First-principles data

Calculations on indium substituting for germanium (site 2 of 2) in Hf6Ni16Ge7 (space group Fm-3m, no. 225) (sublattice concentration 1/7) with PBE (remark: doubtful: it includes the strain energy of another functional's geometry) yield a substitution energy of 1.43 eV.

Calculations on titanium substituting for bismuth (next to 1 Se and 5 Te) in Bi3SbSeTe5 (space group P1, no. 1) (sublattice concentration 1/9) with SevenNet-0+D3(BJ) (machine-learned potential) yield a substitution energy of -1.29 eV.

With PBEsol, we obtain for aluminum substituting for silicon (site 1 of 3) in SiGe (space group Imm2, no. 44) (sublattice concentration 1/15) a substitution energy of 0.65 eV.

With SevenNet-0+D3(BJ) (machine-learned potential), we obtain for lead substituting for aluminum in InAlSb2 (space group R3m, no. 160) (sublattice concentration 1/7) a substitution energy of 0.51 eV.

With MACE-MPA-0 (machine-learned potential), we obtain for beryllium substituting for aluminum in AlAs (aluminum arsenide) (sublattice concentration 1/27) a substitution energy of 0.85 eV.

With PET-OMat-S (machine-learned potential), we obtain for chlorine substituting for selenium (site 3 of 4) in InGa3Se4 (space group P3m1, no. 156) (sublattice concentration 1/16) (remark: doubtful: it includes the strain energy of another functional's geometry) a substitution energy of 0.09 eV.

Calculations on Al substituting for Zn (site 2 of 2) in Mg5Zn3O8 (space group P-1) (1 in 6) with PBE+D3 (remark: doubtful: it includes the strain energy of another functional's geometry) yield a substitution energy of -1.35 eV.

Calculations on copper substituting for zinc (4-fold site) in tetragonal zinc orthotitanate (sublattice concentration 1/8) with MACE-MPA-0 (machine-learned potential) yield a substitution energy of 2.27 eV.